First-principles data

crystal & space group & system & theory & remark & result \\
\hline
zinc-blende GaAs & F-43m & Au on Ga's site, charge 0, spin 1, about C3v symmetry, nucleus: As with 3 Ga at 2.43 to 2.46 Å and 1 Au at 2.53 Å, 2.53 Å from the atom with the most spin, mean of 3 alike & HSE06 & the ground state is unsure; sensitive to the k-mesh; rough, as it's sensitive to the k-mesh & ⁷⁵As nuclear quadrupole coupling constant 54.9 MHz; asymmetry parameter η 0.27 \\
a-InGaZnO (In:Ga:Zn = 4:1:1) & - & Zn atom (with a share of the trapped electrons; neighbours O at 1.90, 2.03 and 2.15 Å; nearest metal Ga at 2.41 Å; 1.73 Å from the defect) at an O vacancy (charge 0; the missing O was bonded to 2 In, 1 Ga and 1 Zn; nearest metals Zn at 1.7 Å, Ga at 2.0 Å, In at 2.4 Å, In at 2.6 Å and Ga at 3.2 Å) & r2SCAN & such values missed their lab check; a learned potential made the glass & ⁶⁷Zn NMR quadrupolar coupling parameter C_Q 27.2 MHz; electric field gradient asymmetry parameter 0.47 \\
monoclinic ZrO$_{2}$($\bar{1}$11) hydroxylated to 4.5 bridged OH groups/nm² & - & O atom (bonded to C, and to Zr of the surface) of intact adsorbed W(CO)6, coverage 0.75 × 10¹⁴ cm⁻² & r2SCAN on r2SCAN+rVV10 geometries & - & O Bader charge (ground state) -1.18 e; QTAIM charge of O in the presence of the core hole, including the hole's charge -0.73 e; ΔN$_{Bader}$ of the adsorbate (core-hole state minus ground state, overestimates charge transfer) 0.07 \\
Ti2AlN & P63/mmc & Ca migration by the vacancy mechanism, on Al's site, paired with a vacancy of Al & RPBE on r2SCAN geometries & not checked against measurements; activation energies built on it missed their lab check & migration barrier within the (001) plane 0.69 eV; E$_{saddle}$,max (solute hops) − E$_{min}$ (solute–vacancy pair) 0.69 eV \\